AgCd2AlS4 (space group Pmn21) was studied in DD-RSH-CAM, where its calculated band gap by DD-RSH-CAM equals 3.31 eV.